Computed values

compound & case & theory & remark & result \\
\hline
perovskite CaTiO3 with 4 Nd for Ca and 4 Al for Ti in 8 formula units & one quasi-random cell, stress-free, space group P1 & HSE06 on r2SCAN+rVV10 geometries & not checked against measurements; 4f levels left out & calculated energy band gap 4.11 eV \\
zinc blende Al0.67Sc0.33N with Ca on 2.08% of the cation sites and Ti on 2.08% of the cation sites & stress-free, one quasi-random Al30Sc16TiCaN48 cell & DFT-PBEsol & the same calculation in HSE06 missed its lab check & calculated energy band gap (counting any defect levels) 2.27 eV \\
van der Waals homobilayer of MgI2 (twist angle θ = 0°, AbC BcA stacking) & stacking listed bottom to top, anions in uppercase & optB86b-vdW & not checked against measurements & calculated energy band gap 3.46 eV \\
an NbOI2-type monolayer of HfOF2 & relaxed from a polar start & DFT (LDA) & not checked against measurements; it has no polar well & calculated energy band gap 3.51 eV \\
α-PbO2-type TiO2 with 1 Sc for Ti and 1 P for Ti in 16 formula units & lowest arrangement found, stress-free, space group P1 & HSE06 on r2SCAN+rVV10 geometries & not checked against measurements; the α-PbO2-type cell's phonons weren't tested & calculated energy band gap 4.31 eV \\
polar orthorhombic (Pca21) ZrO2 with Zn on 3.12% of the cation sites and compensating vacancies on 1.56% of the O sites & (001)-oriented film at +2% epitaxial strain, biaxial, one Zr31ZnO63 special quasirandom structure, uniform switching through the Pbcm phase, oxygen ions passing through the cation planes & HSE06 on r2SCAN+rVV10 geometries & - & calculated energy band gap (at the transition state) 4.55 eV \\
Ba-doped antipolar orthorhombic Pbca HfO2 with 6.25% Ba on the cation sites and 3.12% charge-compensating O vacancies on the O sites & polar-phase (111) in-plane lattice, ε_∥ = +2%, this phase in its lowest-energy epitaxial orientation, single quasirandom Hf30Ba2O62 supercell & HSE06 on r2SCAN+rVV10 geometries & not checked against measurements & calculated energy band gap (counting any defect levels) 5.68 eV \\
perovskite-type BaZrO3 with 1 W on the Zr sublattice and 1 vacancy on the Ba sublattice per 8 formula units & energetically most favorable arrangement found, stress-free cell (R3m) & DD-PBE0 on r2SCAN+rVV10 geometries & not checked against measurements & calculated energy band gap 4.11 eV \\
wurtzite ZnO:Ga with 8.33% cation-site substitution and 4.17% of cation sites vacant for charge compensation & zero pressure, single Zn42Ga4O48 SQS realization, lowest switching path found with all atoms free to move independently, 48 f.u. & HSE06 on r2SCAN+rVV10 geometries & - & calculated energy band gap (at the transition state) 2.43 eV \\
wurtzite Zn0.67Mg0.33O:Sc with 4.17% cation-site substitution and 2.08% of cation sites vacant for charge compensation & zero pressure, single Zn29Mg16Sc2O48 SQS realization, lowest switching path found with all atoms free to move independently, 48 f.u. & HSE06 on r2SCAN+rVV10 geometries & - & calculated energy band gap (at the transition state) 3.39 eV \\
polar orthorhombic (Pca21) Hf0.5Zr0.5O2 with Al on 6.25% of the cation sites and H on 3.12% of the anion sites & stress-free, one quasi-random Hf15Zr15Al2O62H2 cell, lowest unconstrained path found for polarization reversal in 32 formula units & HSE06 on r2SCAN+rVV10 geometries & - & calculated energy band gap (at the transition state) 5.55 eV \\
wurtzite ZnO:Ga with 12.5% cation-site substitution and 6.25% of cation sites vacant for charge compensation & fully relaxed Zn39Ga6O48 supercell, one special quasi-random structure & HSE06 on r2SCAN+rVV10 geometries & this method missed its lab check & calculated energy band gap (counting any defect levels) 2.51 eV \\
bilayer of GaSe-type Ga2SSe (Se-Ga-Ga-S from the bottom) on HfS2 in AbC AccA stacking & atomic planes listed from the bottom, A/B/C for anions, layers strained to share one in-plane unit cell & rev-vdW-DF2 with spin-orbit coupling & not checked against measurements & calculated energy band gap 0.69 eV \\
van der Waals bilayer of monolayer H-MoTe2 on polar monolayer Ga2Te3 in the α-In2Se3 structure & 2×2 on √3×√3 cells, rotated by 30°, the polar layer strained to fit, the polar layer's dipole away from H-MoTe2, which lies on its sixfold side & HSE06 on r2SCAN+rVV10 geometries & not checked against measurements & calculated energy band gap 0.45 eV \\
ZnO in the flat-layer P6_3/mmc-type hexagonal structure (planarity imposed), cation sites 4.17% occupied by Ce and 4.17% vacant for charge neutrality & fully relaxed Zn44Ce2O48 supercell, one special quasi-random structure & HSE06 on r2SCAN+rVV10 geometries & this method missed its lab check & calculated energy band gap (counting any defect levels) 2.78 eV \\
wurtzite-structure AlN containing 8.33 at.% zinc and 8.33 at.% hafnium relative to total cations & (0001) film, biaxial strain ε = +3%, one Al40Zn4Hf4N48 quasirandom cell, lowest-lying unconstrained +P to −P path found, 48 f.u. & HSE06 on r2SCAN+rVV10 geometries & - & calculated energy band gap (at the transition state) 3.61 eV \\
AbC BaC-stacked ZrSSe on ZrS2, with ZrSSe ordered Se-Zr-S from the bottom & atomic planes listed from the bottom, A/B/C for anions, layers strained to share one in-plane unit cell & r2SCAN+rVV10 & not checked against measurements & calculated energy band gap 0.91 eV \\
polar orthorhombic (Pca21) ZrO2 & (011) film, +3% biaxial strain, lowest-barrier unconstrained switching path found, 32 f.u. & HSE06 on r2SCAN+rVV10 geometries & - & calculated energy band gap (at the transition state) 5.38 eV \\
perovskite BaZrO3 with 1 Mg and 2 Ta both substituting for Zr per 8 formula units & energetically most favorable arrangement found, stress-free cell (P4/mmm) & HSE06 on r2SCAN+rVV10 geometries & not checked against measurements; its symmetry isn't settled & calculated energy band gap 4.41 eV \\
cation-codoped polar orthorhombic HfO2 containing Ca (3.12% of cation sites) and Ta (6.25% of cation sites) & fully relaxed, one Hf29Ta2CaO64 SQS, uniform shift-across (SA) switching path through Pbcm, O passing through the cation planes & HSE06 on r2SCAN+rVV10 geometries & - & calculated energy band gap (at the transition state) 5.32 eV \\
TiO2:W (anatase, 2 W in place of Ti plus 1 vacant Ti site per 16 f.u.) & relaxed to zero stress, lowest-energy configuration sampled, SG C2 & DD-PBE0 on r2SCAN+rVV10 geometries & not checked against measurements & calculated energy band gap 3.33 eV \\
perovskite SrHfO3 with 2 substitutional Bi_Sr and 1 V_Sr in 8 formula units & lowest in energy of the configurations tested, no applied stress, space group Pm & HSE06 on r2SCAN+rVV10 geometries & not checked against measurements & calculated energy band gap 4.92 eV \\
bilayer of α-In2Se3-type Al2Se3 (fourfold side down) in AbBcA CaAbC stacking & stacking listed bottom to top, anions in uppercase & HSE06 on r2SCAN+rVV10 geometries & not checked against measurements & calculated energy band gap 0.42 eV \\
cation-codoped polar orthorhombic ZrO2 containing Mg (3.12% of cation sites) and W (3.12% of cation sites) & fully relaxed, one Zr30MgWO64 SQS, uniform shift-across (SA) switching path through Pbcm, O passing through the cation planes & HSE06 on r2SCAN+rVV10 geometries & - & calculated energy band gap (at the transition state) 3.80 eV \\
Pbcn-phase ZrO2 with Sc and W substituting 12.5% and 6.25% of the cations, respectively & fully relaxed Zr26Sc4W2O64 supercell, one special quasi-random structure & HSE06 on r2SCAN+rVV10 geometries & not checked against measurements & calculated energy band gap (counting any defect levels) 4.32 eV \\
Gd-doped antipolar orthorhombic Pbca HfO2 with 6.25% Gd on the cation sites and 1.56% charge-compensating O vacancies on the O sites & polar-phase (111) in-plane lattice, ε_∥ = -3%, this phase in its lowest-energy epitaxial orientation, single quasirandom Hf30Gd2O63 supercell & DFT (LDA) & not checked against measurements; 4f levels left out & calculated energy band gap (counting any defect levels) 3.91 eV \\
polar orthorhombic (Pca21) HfO2 with Mg on 6.25% of the cation sites and compensating vacancies on 3.12% of the O sites & polar-phase (111) in-plane lattice, ε_∥ = 0%, this phase in its lowest-energy epitaxial orientation, single quasirandom Hf30Mg2O62 supercell & r2SCAN+rVV10 & not checked against measurements & calculated energy band gap (counting any defect levels) 4.31 eV \\
rock salt Al0.75Sc0.25N with Ca on 4.17% of the cation sites and Hf on 4.17% of the cation sites & stress-free, one quasi-random Al32Sc12Hf2Ca2N48 cell & HSE06 on r2SCAN+rVV10 geometries & this method missed its lab check & calculated energy band gap (counting any defect levels) 2.45 eV \\
titanium-doped zinc blende ZnO, 4.17% of cation sites, with vacancy compensation on 4.17% of cation sites & fully relaxed Zn44Ti2O48 supercell, one special quasi-random structure & r2SCAN+rVV10 & the same calculation in HSE06 missed its lab check & calculated energy band gap (counting any defect levels) 1.09 eV \\
polar orthorhombic (Pca21) HfO2 with Y on 6.25% of the cation sites and compensating vacancies on 1.56% of the O sites & (001) film, biaxial strain ε = +1%, one Hf30Y2O63 quasirandom cell, lowest-lying unconstrained +P to −P path found, 32 f.u. & HSE06 on r2SCAN+rVV10 geometries & - & calculated energy band gap (at the transition state) 5.32 eV \\
monoclinic (P21/c) ZrO2 with Al on 12.5% of the cation sites and compensating vacancies on 3.12% of the O sites, with the dopants filling adjacent cation planes in turn, normal to the polar phase's c axis & stress-free, Zr28Al4O62 cell & HSE06 on r2SCAN+rVV10 geometries & not checked against measurements; the monoclinic phase is strongly distorted & calculated energy band gap (counting any defect levels) 5.44 eV \\
polar orthorhombic (Pca21) Hf0.5Zr0.5O2 with Zn on 3.12% of the cation sites and compensating vacancies on 1.56% of the O sites & (001)-oriented film at 0% epitaxial strain, biaxial, one Zr16Hf15ZnO63 special quasirandom structure, uniform switching through the t-phase & HSE06 on r2SCAN+rVV10 geometries & - & calculated energy band gap (at the transition state) 5.51 eV \\